DFT results

PET-OMat-S (machine-learned potential) run on YEu4Ba (space group P4/mmm) finished: wavenumber of the lowest-lying optical phonon at the Brillouin zone centre (negative if imaginary) = 30.36 cm⁻¹